Simulation summary

| compound | space group | case | method | volume [Å³ per atom] |
|---|---|---|---|---|
| CsRbLi4Br6 | C2/m | - | PBEsol | 27.5 |
| orthorhombic Sn2InPtBa | Imm2 | under biaxial strain of +0.8% in the (001) plane | SG4 | 26.4 |
| hexagonal MoNbZrN3 | P6_322 | - | rSCAN | 11.0 |
| tetragonal Be4CsAs3 | P4/mmm | - | r2SCAN | 18.9 |